Within RPBE ΔSCF on r²SCAN+rVV10 geometries, a surface Ru atom (bonded to 4 H and 9 Ru; 0.1 Å above the adsorbate-free surface's top heavy atom) beside adsorbed atomic H on ruthenium (0001) bearing a complete H adlayer in the fcc positions (coverage 0.99 per nm²) is found to have a Ru 3d5/2 binding energy (referenced to the Fermi level, calibrated to one measured line) of 279.99 eV and a Ru 3d5/2 BE shift from the substrate signal of 0.00 eV. the reaction cyclo[CH(Si)CHCHCHCH]* → (Cp)* + Si* on Si-terminated TiSi(210) (axes b < c < a) was studied in harmonic transition-state theory on optB88-vdW//rev-vdW-DF2 (remark: the same calculation in rev-vdW-DF2 missed its lab check on barriers; the saddle has no imaginary mode on a rigid slab; the saddle is mainly another motion than the bond's breaking), where its log10 of the forward rate coefficient in s⁻¹ at 200 °C equals 7.8, its log10 of the forward rate coefficient in s⁻¹ at 300 °C equals 8.7, its log10 of the forward rate coefficient in s⁻¹ at 400 °C equals 9.4 and its log10 of the reverse rate constant in s⁻¹ at 300 °C, per site at unit coverages equals 3.0. Within r²SCAN + Boltzmann transport with a constant mean free path, Heusler LuPd2Sn (r2SCAN structure) (remark: this method missed its lab check) is found to have a Hall carrier concentration nH at 295 K (from the magnitude of the mean RH) of 1.82 ×10²² cm⁻³ and a μH(295 K) per nm of mean free path of 2.48 cm2/V·s. Within ωB97M-V//PBE0-D3(BJ), the gas-phase reaction TiCl2(OiPr)2 → TiCl2(OiPr) + OiPr (remark: not checked against measurements; unsure, as CCSD(T) disagrees) is found to have a reaction enthalpy for bond cleavage at 298 K of 382.1 kJ/mol, a ΔGr at 298 K and 1 bar of 323 kJ/mol, a ΔGr at 500 K and 1 bar of 280 kJ/mol and a ΔGr at 700 K and 1 bar of 237 kJ/mol. Within r²SCAN + T-matrix, N on P's site in zinc-blende AlP (F-43m) (neutral) (remark: not checked against measurements) is found to have a resonant frequency of phonon–defect scattering of 6.6 THz. Within RPBE on rev-vdW-DF2 geometries, single Ir atom on freestanding 1H-TaS2 monolayer with one S vacancy in the top S layer (remark: the same calculation in r2SCAN+rVV10 missed its lab check) is found to have an E_ads at the most favorable site, referenced to the isolated atom, positive for binding of 5.73 eV, a saddle-point energy for permeation relative to the free atom of -3.31 eV, an energy at the most stable site relative to an adatom on the pristine sheet of -1.25 eV and an energy relative to an adatom on the pristine sheet at the transition state for passing through of 1.17 eV. the aqueous conversion of [Cu(H2P2O7)(H2O)5] (octahedral, doublet, ligand bound by 1 phosphoryl O, protonated at phosphoryl O ×2) to [Cu(H2P2O7)(H2O)4] (square pyramidal, doublet, ligand bound by 1 phosphoryl O, protonated at phosphoryl O ×2) (balanced by liquid water; ligand, in any protonation state: pyrophosphate) was studied in PBE0-D3(BJ)/SMD//B3LYP-D4 with no outer waters (remark: not checked against measurements), where its standard Gibbs free energy change at 25 °C equals -2.8 kJ/mol. Within RPBE on r²SCAN geometries, amorphous Ti38B25N37 with one added Ag atom (relaxed from the largest voids, mean over sites) (remark: not checked against measurements; a learned potential made the glass) is found to have an incorporation energy with respect to bulk Ag of 2.03 eV. Within r²SCAN, polar orthorhombic (Pca21) ZrO2 with Ge on 6.25% of the cation sites (clamped to the polar phase's (001) plane at +2% biaxial strain, in its own lowest orientation, one quasi-random Zr30Ge2O64 cell) (remark: not checked against measurements) is found to have a shortest pseudocubic lattice parameter of 5.000 Å, an intermediate axis length of the pseudocubic unit cell of 5.154 Å and a pseudocubic long-axis length of 5.425 Å. The reaction O-H* + MoCl5 → O-MoCl4* + HCl at a full inhibitor layer of tris(dimethylamino)(methyl)silane (bound by SiMe(NMe2)3 + H* → SiC5H15N2* + C2H7N; 1.4 per nm²), less one molecule per cell, on amorphous SiO2 with 4.1 OH/nm² (1.45 nm² cell, gas at 10 Pa) was studied in transition-state theory on optB88-vdW//r²SCAN+rVV10 (remark: not checked against measurements; one patch of a glass that a learned potential made; the slab has a lower form; with estimated vibrations), where its log10 of net reaction events per site per second at 250 °C, disregarding competing reactions equals 4.1, its log10 of net reaction events per site per second at 400 °C, disregarding competing reactions equals 3.8 and its log10 of net reaction events per site per second at 550 °C, disregarding competing reactions equals 3.1. Within scalar-relativistic PBE0, an isolated pair of neutral C and Sr atoms (lowest electronic state found, relative to the separate atoms) (remark: not checked against measurements) is found to have an energy relative to the separated atoms at R = 0.125 Å of 10661.2 eV, an energy relative to the separated atoms at R = 0.15 Å of 7687.3 eV, an energy relative to the separated atoms at R = 0.2 Å of 4457.3 eV, an energy relative to the separated atoms at R = 0.25 Å of 2886.5 eV, an energy relative to the separated atoms at R = 0.3 Å of 1959.9 eV and an energy relative to the separated atoms at R = 0.35 Å of 1350.0 eV. ZrO2 in the tetragonal P42/nmc structure with Ca replacing 3.12% of the cations, charge-balanced by vacancies on 1.56% of the O sites (clamped to the polar phase's (111) plane at +3% biaxial strain, in its own lowest orientation, one quasi-random Zr31CaO63 cell) was studied in r²SCAN+rVV10 (remark: the tetragonal cell is distorted, and is tetragonal only on average), where its crystallographic density equals 5.786 g cm⁻³ and its effective frequency of the polar lattice vibrations equals 226 cm^-1.